Computed values

Calculations on V2MoSn (#40) with DFT (PBEsol) yield an E_form of -0.14 eV per atom.

With MACE-MPA-0 (machine-learned potential), we obtain for In2GaPAs2 (#119) an E_form of -0.27 eV per atom.